crystal  functional  Ge-O internuclear distance to the outgoing ligand in the undissociated reactant [angstrom]  total Wiberg-Mayer bond index to the leaving ligand  relaxed force constant (1/compliance constant) of the scissile bond [N/m]  Bader charge of the leaving ligand in the reactant [e]  electronic dissociation energy to unrelaxed fragments [kJ/mol]
gas-phase reaction GeMe3(OSiH3) → GeMe3 + OSiH3  PBE0-D3(BJ)  1.794  0.73  333  -0.70  470